| crystal | symmetry | system | method | remark | result |
|---|---|---|---|---|---|
| ordered Cd0.4Mg0.6S0.6Se0.4 | No. 44 | (010)-plane biaxial strain: +0.8% | r²SCAN | doubtful | hole eff. mass (directional harmonic avg.) 0.557 m0 |
| calcium lead oxide (Ca4PbO5) | No. 79 | - | PBEsol | doubtful | hole eff. mass (directional harmonic avg.) 0.463 m0 |
| ZnGa3AsTe4 | P1 | - | AK13 | - | hole eff. mass (directional harmonic avg.) 0.344 m0 |
| C4H5IN2O | No. 2 | - | rVV10 | - | hole eff. mass (directional harmonic avg.) 2.981 m0 |
| C3H12GaN | No. 160 | at 6 gigapascals | rVV10 | doubtful | hole eff. mass (directional harmonic avg.) 1.078 m0 |
| Al4CdSb4Te | No. 160 | - | SCAN+rVV10 | - | hole eff. mass (directional harmonic avg.) 0.213 m0 |
| BaPbTeO6 | P312 | - | HSE06 | doubtful | hole eff. mass (directional harmonic avg.) 6.837 m0 |
| Sn3TiS7Se | No. 160 | under uniaxial strain of -1% in the [0001] direction | LAK | doubtful | hole eff. mass (directional harmonic avg.) 1.091 m0 |
| C6H5FN2 | No. 2 | - | r²SCAN+D4 | doubtful | hole eff. mass (directional harmonic avg.) 4.407 m0 |
| Sr3CaO12 | C2 | - | PBEsol | - | hole eff. mass (directional harmonic avg.) 2.147 m0 |
| C8H2F4O4 | No. 12 | at 4.5 gigapascals | LDA | - | hole eff. mass (directional harmonic avg.) 4.061 m0 |
| lithium lanthanum iron oxide (LiLa2FeO6) | No. 148 | under uniaxial strain of +1.5% in the [0001] direction, other dimensions fixed | HISS | not the ground state | hole eff. mass (directional harmonic avg.) 1.529 m0; max. atomic spin moment ms 2.838 μ_B |
| C2H6Zn | No. 14 | - | rVV10 | doubtful | hole eff. mass (directional harmonic avg.) 2.023 m0 |
| SrMnCl4 | P2/m | - | MGGAC | doubtful | hole eff. mass (directional harmonic avg.) 2.074 m0 |
| MgCaPH | No. 166 | +2% biaxial strain in (0001), no Poisson relaxation | TPSS | - | hole eff. mass (directional harmonic avg.) 0.473 m0; ΔE vs. the undeformed cell 6.014 meV/atom; average in-plane normal stress (+ tensile, − compressive) 2.647 GPa |
| CaAgAsS4 | I-4 | - | MVS | doubtful | hole eff. mass (directional harmonic avg.) 3.492 m0 |